First-principles data

- BaSr2Si6N2O12 (space group P-3): MACE-MPA-0+D3(BJ) (machine-learned potential) E_f -2.90 eV atom⁻¹
- Ga₂In₂SSeTe₂, two-dimensional (2D) nanosheet: PET-OMAD-S (machine-learned potential) E_f -0.39 eV atom⁻¹
- Na₈O₁₂Sn₃Ti (space group C2): DFT (PBEsol) E_f -1.94 eV atom⁻¹
- W4S7Te (space group Cm), sheet, 1 layer: PBE+D3(BJ) E_f -0.72 eV atom⁻¹
- C₇Si₅ (space group P1): DFT-LDA E_f 0.68 eV atom⁻¹
- MoS₂Te₂W (space group Cm), two-dimensional (2D) nanosheet, 1-layer slab: DFT-LDA (remark: doubtful: it includes the strain energy of another functional's geometry) E_f -0.58 eV atom⁻¹
- CGeN₂O (space group Cc): PBE+D3(BJ) E_f -0.19 eV atom⁻¹
- Ca₂O₅STi₂ (space group Amm2): DFT (PBE) E_f -2.87 eV atom⁻¹
- Se₆VZr₂, two-dimensional (2D) nanosheet: DFT (PBEsol) (remark: doubtful: it includes the strain energy of another functional's geometry) E_f -1.04 eV atom⁻¹
- Ge₄S₂SeTe (space group Pm): DFT-LDA (remark: doubtful: it includes the strain energy of another functional's geometry) E_f -0.21 eV atom⁻¹
- Mn₂SbTe₅V (space group P3m1): DFT-LDA (remark: doubtful: it includes the strain energy of another functional's geometry) E_f -0.03 eV atom⁻¹
- Al₄GeO₈ (space group C2/m): DFT (PBE) E_f -2.67 eV atom⁻¹
- rock-salt CdS (space group Fm3̄m): DFT (PBEsol) E_f -0.56 eV atom⁻¹ [lab value: CdS (ZnS type): formation enthalpy -162 kJ/mol, or -0.84 eV/atom]
- AsCo₄S₄Sb₃ (space group R3): DFT (PBEsol) E_f -0.48 eV atom⁻¹
- GePbSe₂ (space group I4₁/amd): r2SCAN meta-GGA (remark: doubtful: it includes the strain energy of another functional's geometry) E_f -0.35 eV atom⁻¹
- AgMg2GaSe4 (space group Pmn21): DFT (PBEsol) E_f -0.81 eV atom⁻¹